{"formula": "CdHgSe2 (cadmium mercury selenide)", "sg": "No. 115", "case": "-3% biaxial strain in the (001) plane", "xc": "PET-OMat-S (machine-learned potential)", "lowest ω_opt(Γ) (< 0 if imaginary) [cm⁻¹]": 25.34}
{"formula": "Ge2CO2", "sg": "No. 119", "xc": "LDA", "lowest ω_opt(Γ) (< 0 if imaginary) [cm⁻¹]": 178.4}
{"formula": "CdZn2Te3", "sg": "I-4m2", "xc": "PBEsol", "lowest ω_opt(Γ) (< 0 if imaginary) [cm⁻¹]": 32.01}
{"formula": "Al2Ga3Sb3As2", "sg": "No. 160", "xc": "MACE-MPA-0 (machine-learned potential)", "lowest ω_opt(Γ) (< 0 if imaginary) [cm⁻¹]": 33.90}
{"formula": "InGaP2", "sg": "P3m1", "xc": "PET-OMAD-S (machine-learned potential)", "lowest ω_opt(Γ) (< 0 if imaginary) [cm⁻¹]": 56.36}
{"formula": "MgGeN2 (magnesium germanium nitride)", "sg": "No. 160", "xc": "r2SCAN", "lowest ω_opt(Γ) (< 0 if imaginary) [cm⁻¹]": 164.6}
{"formula": "GeSi3", "sg": "No. 160", "xc": "SCAN", "lowest ω_opt(Γ) (< 0 if imaginary) [cm⁻¹]": 87.58}
{"formula": "Li2AlPTe", "sg": "P4/mmm", "case": "on the lattice of Li2GaPTe", "xc": "PBEsol", "lowest ω_opt(Γ) (< 0 if imaginary) [cm⁻¹]": -29.51}
{"formula": "Ba2NbRuO6", "sg": "Fm-3m", "xc": "SevenNet-l3i5 (machine-learned potential)", "lowest ω_opt(Γ) (< 0 if imaginary) [cm⁻¹]": 106.9}
{"formula": "Al6N5P", "sg": "No. 156", "xc": "PET-MAD-S 1.6 (machine-learned potential)", "lowest ω_opt(Γ) (< 0 if imaginary) [cm⁻¹]": 94.45}
{"formula": "Al2AsSb", "sg": "R3m", "xc": "PBEsol", "lowest ω_opt(Γ) (< 0 if imaginary) [cm⁻¹]": 56.91}
{"formula": "BeZn3Te4 (beryllium zinc telluride)", "sg": "No. 156", "case": "+3.6% shear strain between [1-100] and [0001]", "xc": "PBEsol", "lowest ω_opt(Γ) (< 0 if imaginary) [cm⁻¹]": 32.85}
{"formula": "CsLu2CAs", "sg": "P4mm", "xc": "PET-OMat-S (machine-learned potential)", "lowest ω_opt(Γ) (< 0 if imaginary) [cm⁻¹]": 43.47}
{"formula": "YH2F", "sg": "No. 123", "xc": "vdW-DF-C09", "lowest ω_opt(Γ) (< 0 if imaginary) [cm⁻¹]": -229.3}
{"formula": "NbS2 (niobium disulfide)", "sg": "No. 164", "xc": "PBE+D3(BJ)", "lowest ω_opt(Γ) (< 0 if imaginary) [cm⁻¹]": 234.8}
{"formula": "intermetallic VPtNi", "sg": "No. 15", "xc": "SevenNet-0 (machine-learned potential)", "lowest ω_opt(Γ) (< 0 if imaginary) [cm⁻¹]": -70.43}
{"formula": "SnS2", "case": "sheet", "xc": "PET-MAD-S 1.6 (machine-learned potential)", "lowest ω_opt(Γ) (< 0 if imaginary) [cm⁻¹]": 190.7}
{"formula": "MgCdIn4Te8", "sg": "F-43m", "xc": "PET-OMAD-S (machine-learned potential)", "lowest ω_opt(Γ) (< 0 if imaginary) [cm⁻¹]": 25.86}
{"formula": "GeSiO4", "sg": "No. 65", "case": "on the lattice of SnSiO4", "xc": "LDA+U", "lowest ω_opt(Γ) (< 0 if imaginary) [cm⁻¹]": 180.6}
{"formula": "La3RuAl2O9 (lanthanum ruthenium aluminum oxide)", "sg": "No. 123", "xc": "MACE-MPA-0 (machine-learned potential)", "lowest ω_opt(Γ) (< 0 if imaginary) [cm⁻¹]": 37.13}
{"formula": "Ti3WCo8", "sg": "R3m", "xc": "SevenNet-l3i5 (machine-learned potential)", "lowest ω_opt(Γ) (< 0 if imaginary) [cm⁻¹]": 29.99}
{"formula": "WMoO4", "sg": "P-6m2", "xc": "rev-vdW-DF2", "lowest ω_opt(Γ) (< 0 if imaginary) [cm⁻¹]": 23.82}
{"formula": "MoSi2-type CuHf2", "sg": "No. 139", "xc": "vdW-DF-C09", "lowest ω_opt(Γ) (< 0 if imaginary) [cm⁻¹]": 127.8}
{"formula": "cubic calcium titanate", "case": "at 6 GPa", "xc": "PBEsol", "lowest ω_opt(Γ) (< 0 if imaginary) [cm⁻¹]": -120.1}
{"formula": "Ca2CuO2Br2", "case": "sheet, +2.4% biaxial strain in its plane", "xc": "PBEsol", "lowest ω_opt(Γ) (< 0 if imaginary) [cm⁻¹]": 51.73}
{"formula": "intermetallic RuIr", "sg": "No. 123", "xc": "PBEsol", "lowest ω_opt(Γ) (< 0 if imaginary) [cm⁻¹]": 155.9}
{"formula": "MgSnN2 (magnesium tin nitride)", "sg": "No. 160", "xc": "r2SCAN", "lowest ω_opt(Γ) (< 0 if imaginary) [cm⁻¹]": 133.3}
{"formula": "MoSTe", "sg": "R3m", "case": "at 2 GPa", "xc": "PET-OMAD-S+D3(BJ) (machine-learned potential)", "lowest ω_opt(Γ) (< 0 if imaginary) [cm⁻¹]": 166.5}
{"formula": "rock salt strontium telluride", "case": "-2.4% biaxial strain in the (111) plane", "xc": "PBEsol", "lowest ω_opt(Γ) (< 0 if imaginary) [cm⁻¹]": 124.1, "mean clamped-ion dielectric constant": 6.337, "directionally averaged long-wavelength refractive index": 2.517, "optical anisotropy Δn (ne − no)": 0.013, "experiment": "unstrained SrTe (Fm-3m): refractive index = 2.367 (at 656 nm)"}
{"formula": "NbP (niobium phosphide)", "sg": "No. 109", "case": "+1.5% biaxial strain in the (110) plane", "xc": "PBE", "lowest ω_opt(Γ) (< 0 if imaginary) [cm⁻¹]": 174.3}
{"formula": "intermetallic RuRhAl2", "sg": "No. 123", "xc": "MACE-MPA-0 (machine-learned potential)", "lowest ω_opt(Γ) (< 0 if imaginary) [cm⁻¹]": 151.6}
{"formula": "In2NP", "sg": "No. 31", "xc": "PBE+D3(BJ)", "lowest ω_opt(Γ) (< 0 if imaginary) [cm⁻¹]": 41.46}